First-principles data

Calculations on YMn7O12 in Im-3 with DFT-r2SCAN yield a magnetization of 1.61 T and a spin polarisation at the Fermi level of 100 %. With DFT-r2SCAN, we obtain for the (103) surface of tetragonal Ba2YCu3O6 in P4/mmm (ending in O over O and O) a computed forbidden gap width at the crystal surface of 0.00 eV.